Crystal, Space group, System, Functional, Remark, Result
"Al0.75Sc0.25N with dual cation substitution by Mg (2.08%) and Hf (2.08%) in the layered-hexagonal (h-BN-type) phase, layers held planar", -, "zero pressure, one Al34Sc12HfMgN48 SQS", PBEsol, not checked against measurements, lattice parameter a 3.414 angstrom; lattice constant c 4.264 angstrom
zincite (ZnO), -, "Pd(Zn) defect, charge -1, spin 1/2, about Cs symmetry, nucleus: Zn with 4 O at 1.95 to 1.98 Å, 2.96 Å from the atom with the most spin, mean of 2 alike", PBEsol on HSE06 geometries, -, ⁶⁷Zn quadrupolar coupling constant CQ -5.95 MHz; Voronoi atomic spin population ρ 0.014 electrons
m-ZrO2, -, "V(O)–F(O), most stable configuration on the diffusion path", DD-r2SCAN, a rival form or path lies close; not checked against measurements, "relaxation volume (charge state +1, electron reservoir at the VBM) -1.8 Å3; relaxation volume in charge state +1 with the Fermi level at the conduction band minimum -1.5 Å3"
a (001) superlattice of perovskite SrTiO3 and LaScO3, -, "1 and 1 cation planes in turn, stress-free, space group Pc", r2SCAN+rVV10, not checked against measurements, normalized projection of the VBM onto O atoms 0.94; Ti contribution to the conduction band minimum 0.88; O contribution to the conduction band minimum 0.09
second transition state for Sn–O bond cleavage in Sn(OH)3-OSn(OH)3 (SnO2 cluster model) by H3PO4 in aqueous solution, -, "3 further explicit waters, etchant at 1 mol/L, a path on which the metal first binds the new group; at this point: Sn-O breaks", ωB97M-V/SMD//B3LYP-D4, -, IAO partial charge of the central Sn 2.00 e; leaving-oxygen IAO charge -0.86 e
second intermediate species in Si–N bond rupture through attack of OH⁻ on Si(NH2)2(OH)-NHSiH3 (a molecular model of silicon nitride) in aqueous medium, -, "6 further explicit waters, etchant at 1 mol/L, associative path; at this point: adduct", B3LYP-D4/C-PCM, -, length of the Si–N bond to the leaving group 1.764 angstrom
amorphous In-Ga oxide (In:Ga = 1:5), -, "Ga atom (bonded to 4 O at 1.80 to 1.94 Å) (the higher in coupling of 2 such), defect-free, quenched sample 5", r2SCAN with semicore states, such values missed their lab check; a learned potential made the glass, ⁷¹Ga QCC (C_Q) 24.5 MHz
BiSbTe3, P2/m, "Pt on Bi's site, an ordered alloy, in the growth that favours it most, with chemical potentials relative to the elements of -1.14 eV for Pt and -0.57 eV for Bi", r2SCAN+rVV10 with HSE06 band edges, an unsure finite-size correction; not checked against measurements, formation energy E_f of the defect with charge +1 for a Fermi level at the top of the valence band 1.04 eV; formation energy E_f of the defect with charge 0 for a Fermi level at the top of the valence band 1.40 eV; formation energy E_f of the defect with charge -1 for a Fermi level at the top of the valence band 1.84 eV; formation energy ΔEf with the Fermi level at the center of the bandgap 1.34 eV
BH3 on the (211) surface of iridium precovered with 12.8 fluorine atoms per nm², -, lateral cell area: 1.09 nm², rev-vdW-DF2, "this method missed its lab check on clean surfaces; the layer rearranges into a higher form than its reference, and a lower one may exist", energy of adsorption (negative = exothermic) -2.04 eV
"Hf0.5Zr0.5O2:K (Pca2₁, 6.25% cation-site substitution, 4.69% of O sites vacant for charge balance)", -, "fully relaxed (zero stress), one Hf15Zr15K2O61 SQS realization, single ferroelectric domain, Voigt axes 1 ∥ long lattice vector and 3 ∥ P counted from fluorite", r²SCAN, not checked against measurements; a more distorted form of the stress-free polar phase is lower, piezoelectric stress constant e33 -0.98 C m⁻²; piezoelectric stress constant e31 -1.40 C m⁻²; piezoelectric stress constant e32 -1.63 C m⁻²; piezoelectric stress constant e15 -0.25 C m⁻²; piezoelectric stress constant e24 0.47 C m⁻²
step Ti(CH3)Cl3* + H* → Ti(CH3)Cl2* + HCl* on Al3Ti(110) with Al termination, -, -, RPBE//rev-vdW-DF2, this method puts whole depositions too far uphill, ΔE_rxn (species adsorbed separately) 1.31 eV
"In-Ga-Zn oxide (amorphous, 4:1:1 metal atomic ratio)", -, "Ga atom (with a share of the trapped electrons; neighbours O at 1.94, 1.95, 1.97 and 2.19 Å; nearest metal In at 2.81 Å; 1.69 Å from the defect) at an O vacancy with one H 2.6 Å away (charge -1; as H on metal; the missing O was bonded to 3 In and 1 Zn; the metals nearest to the vacant site are Ga at 1.7 Å, In at 1.7 Å, In at 2.5 Å, In at 2.9 Å and Zn at 3.2 Å)", HSE06 on r2SCAN geometries, "such values missed their lab check; a learned potential made the glass; metals trap two of the electrons, and in HSE06 such forms are almost never as stable as charge +1; the sign means little, as η is near 1", ⁷¹Ga QCC (C_Q) 9.0 MHz; EFG asymmetry parameter η 0.83
ordered Hf0.5Zr0.5O2, "Pc, #7", "H(i)–Ta(Hf), polar orthorhombic phase, Hf and Zr in alternate (001) planes, charge +1, spin 1/2, about C1 symmetry, nucleus: Hf with 7 O at 2.08 to 2.21 Å and 1 H at 2.44 Å, 3.85 Å from the atom with the most spin", PBEsol on HSE06 geometries, this charge is never the stable one, Voronoi atomic spin population ρ 0.007 electrons
"conversion of surface-bound cyclo[C(O)CHCH2CHCHCHCHCH] to cyclo[C(O)CCH2CHCHCHCHCH] by O adatoms, with OH* as co-product, on Rh(100)", -, -, optB88-vdW//rev-vdW-DF2, not checked against measurements, ΔE_rxn (species adsorbed separately) 0.55 eV
interstitial Cl in amorphous In-Ga-Zn oxide (In:Ga:Zn = 10:1:1), -, mean over sites, r²SCAN, a learned potential made the glass; not checked against measurements; a lower hop is often missed; one hop doesn't show how mobile it is, "lowest single-hop migration barrier of Cl, charge -1 1.90 eV"
zinc-blende ZnS, "F-43m, #216", "W(Zn) defect, best-case growth conditions for incorporation, μ_W = 0 eV and μ_Zn = -0.61 eV with the elemental standard states as zero", r2SCAN with HSE06 band edges, the defect may not keep this charge in a larger cell; an unsure finite-size correction; not checked against measurements, formation energy E_f of the defect with charge +4 for a Fermi level at the top of the valence band 0.46 eV